compound; method; remark; result
amorphous 76.5SiO2–12.3Al2O3–7.4B2O3–3.7P2O5 (mol%); r2SCAN+rVV10; a learned potential made the glass; "harmonic lattice specific heat CV at 500 K 0.996 J/g·K; harmonic lattice specific heat CV at 600 K 1.06 J/g·K"
amorphous 81SiO2–10.1P2O5–8.9Al2O3 (mol%); r2SCAN+rVV10; "a learned potential made the glass; the cells have voids"; "harmonic lattice specific heat CV at 500 K 0.969 J/g·K; harmonic lattice specific heat CV at 600 K 1.03 J/g·K"
Fe45B26Co18Nb11 glass; DFT (r2SCAN); a learned potential made the glass; "harmonic lattice specific heat CV at 100 K 0.216 J/g·K; harmonic lattice specific heat CV at 150 K 0.308 J/g·K; harmonic lattice specific heat CV at 200 K 0.366 J/g·K; harmonic lattice specific heat CV at 250 K 0.404 J/g·K; harmonic lattice specific heat CV at 300 K 0.429 J/g·K; harmonic lattice specific heat CV at 400 K 0.459 J/g·K"
amorphous 74.6HfO2–11.2Ta2O5–7.1Y2O3–7.1SiO2 (mol%); r2SCAN+rVV10; a learned potential made the glass; "harmonic lattice specific heat CV at 500 K 0.350 J/g·K; harmonic lattice specific heat CV at 600 K 0.362 J/g·K"